| Crystal | Symmetry | Case | Theory | Remark | Result | measured |
|---|---|---|---|---|---|---|
| (100) MnVSi<sub>4</sub> surface | C2/m, no. 12 | 15.1 Å film | GGA-PBEsol | doubtful | average DOS within approximately ±0.2 eV of the Fermi level 0.659 states/eV per atom | - |
| cobalt disulphide | Pa-3, no. 205 | - | r²SCAN | - | total magnetic moment per atom 0.3 μB per atom | saturation moment per atom = 0.293 μB (pyrite) |
| beta′-molybdic anhydride | P2<sub>1</sub>/c, no. 14 | substitutional N on the O site (site 6 of 6), 1 in 24 | DFT-LDA | - | total spin moment m<sub>s</sub> of the cell 1 μ_B; largest atomic spin magnetic moment 0.758 μ_B | - |
| SrAu5 | P6/mmm | neutral Sr vacancy, 54-atom cell | DFT-LDA | - | average DOS within approximately ±0.4 eV of the Fermi level 0.314 states/eV per atom | - |